Simulation summary

Crystal, Space group, Method, Reflectivity (450 nm) [%], Reflectivity (550 nm) [%], Reflectivity (633 nm) [%], Reflectivity (650 nm) [%]
ZnPdSc2, No. 123, DFT-r2SCAN, 37, 43, 51, 53
AlZn3Au4Ca2, No. 115, DFT-r2SCAN, 65, 75, 76, 76
Ba2Pd4GeSb3, P-4m2, DFT-r2SCAN, 23, 51, 60, 61
Ga3Pt2Mg3, No. 63, DFT-r2SCAN, 55, 71, 73, 74
Zn2Cu3Y, No. 65, DFT-r2SCAN, 44, 70, 79, 79
MgScSe2, P-3m1, DFT-r2SCAN, 15, 7, 8, 9
AgCuBa, No. 119, DFT-r2SCAN, 48, 60, 67, 67
Ba2PdGe, Amm2, DFT-r2SCAN, 42, 43, 40, 39
BiNi2LaAs, No. 129, DFT-r2SCAN, 41, 47, 50, 49
SnAlHf2, No. 11, DFT-r2SCAN, 44, 47, 50, 50
Pt6Sr2BP, No. 166, DFT-r2SCAN, 51, 52, 57, 57
Sn4Ir3RhCa2, No. 115, DFT-r2SCAN, 49, 56, 61, 62
GaPtPdTi, No. 119, DFT-r2SCAN, 49, 51, 51, 53
AlIr2LaCa, No. 44, DFT-r2SCAN, 44, 45, 49, 50
Pd2SrAs2, No. 129, DFT-r2SCAN, 29, 57, 63, 64
Sr3MgPt8, R3m, DFT-r2SCAN, 53, 58, 61, 61